DFT results

β-Si3N4(0001) with 6.0 NH2 and 6.0 NH per nm², etch step (*N)2(*NH)Sn(NH2) + HF(g) + H2O(g) → (*N)2(*NH)SnF + H2O(g) + NH3(g) (HF replacing NH2, with H2O as the proton's relay; Sn in place of the reacting Si atom), 1.50 nm² cell | rev-vdW-DF2//r2SCAN+rVV10 (remark: r2SCAN+rVV10 missed its lab check on barriers) | activation barrier (from an intermediate) 0.33 eV | transition-state energy minus the sum of the isolated reactant energies -1.06 eV | ΔE‡_rev (from an intermediate) 0.48 eV | overall barrier height (greatest energy of any state above any preceding one, desorption steps included) 0.91 eV
non-crystalline silicon oxycarbide containing 9 atom % C but no H (simulation cell Si42C10O64), reaction Si-O + HCl → Si-Cl + H-O of one molecule with one Si-O bond, for the bond with the lowest-lying transition state identified | r2SCAN+rVV10 (remark: barely checked against measurements; the glass is a bond-switching model; probably about 0.2 eV too low, to judge by coupled cluster on molecules) | ΔE‡ relative to the molecule's lowest minimum beside the bond 0.66 eV
bare copper(111), reaction C6H13S* → C6H13* + S* at a full inhibitor layer of hexanethiol (bound by HexSH → C6H13S* + ½ H2; 6.1 per nm²), 1.48 nm² periodic slab model | rev-vdW-DF2//r2SCAN+rVV10 (remark: r2SCAN+rVV10 missed its lab check on layers' densities and losses) | activation barrier 1.43 eV
Al2O3 in non-crystalline form, reaction Al-O + HF → Al-F + H-O of one molecule with one Al-O bond, for the bond with the lowest-lying transition state identified | PBE0-D3(BJ) on r2SCAN+rVV10 geometries (remark: barely checked against measurements; a learned potential made the glass; probably about 0.2 eV too low, to judge by coupled cluster on molecules; the search is unsure in glasses with a metal; the molecule may have easier ways to react; includes the molecule's move from another atom, where it may react more easily) | ΔE‡ relative to the molecule's lowest minimum beside the bond 0.04 eV